Calculated properties

rhombohedral Ag1 O2 Y1 [R-3m] by B3PW91 => computed E_g^dir 4.794 eV
monoclinic Pt2 S1 Se4 Ta1 Te1 [Cm] by SCAN => N(E) within ~0.2 eV of E_F 0.404 states/eV per atom
RbCd4Bi3 [P4/mmm] by DFT (r2SCAN) => ρ_calc 7.227 g/cm3, avg. NN distance r_NN 3.113 Å, lattice constant a 4.826 Å, cell length c 11.46 Å, average distance from the Cd site to its 9 nearest neighbors 3.295 Å
trigonal S2 Se2 Te2 Zr3 [P-3m1], -2% biaxial strain in the (0001) plane by HSE06+D3(BJ) => N(E) within ~0.2 eV of E_F 0.125 states/eV per atom
orthorhombic Ni1 Si1 [Pmmn], +2.25% shear strain between [001] and [010] by DFT (LDA) => reflectivity R(λ = 589 nm) 53.05 %, refractive index n (λ = 589 nm) 3.445, optical extinction coefficient at a wavelength of 589 nm 3.098, refractive index n (λ = 193 nm) 1.760, optical extinction coefficient at a wavelength of 193 nm 2.741; vs experimental value: Ni1 Si1 (Pnma): refractive index 1.167 (at 213.8 nm, polycrystalline film)
monoclinic Cu4 Pb1 S4 Se2 Si1 [Cm], -2.4% biaxial strain in the (001) plane by DFT (LDA) => computed band gap 0.00 eV
InGe2 [I4/mmm] by hybrid DFT (HSE06) (remark: doubtful: it relaxed to a cell whose proportions differ from the given one's by over 8%) => N(E) within ~0.2 eV of E_F 0.385 states/eV per atom, average Fermi velocity 12.82 10⁵ m/s
orthorhombic Pt5 Zn3 [Pbam] by hybrid DFT (HSE06) => N(E) within ~0.4 eV of E_F 0.384 states/eV per atom